DFT results

We ran PBEsol+DMFT on K2CdTiO4 (I-4, No. 82) (+3.38% [001]/[110] shear strain) and found that its highest long-lived on-site d-electron moment in the paramagnetic (PM) phase is 0.000 μB and its largest unscreened (instantaneous) d-shell local moment is 1.221 μB.
When Sr4AgCu3 (Pmm2) (-0.5% uniaxial strain along [100]) is calculated with CHGNet 0.3.0 (machine-learned potential), the energy relative to the unstrained structure is 0.050 meV per atom and the tension-positive uniaxial stress is -0.106 GPa.
When Hf3Mn2Co2 (C2/m) is calculated with BEEF-vdW, the electronic density of states near the Fermi level (within about 0.2 eV) is 0.942 states/eV per atom, the spin polarization P close to the Fermi level is -11.88 % and the maximum site-projected spin moment is 3.224 μB.
We ran DFT (r2SCAN) on ordered YAuSi0.25Ge0.75 (Cm, No. 8) and found that its V/N is 20.8 Å3/atom.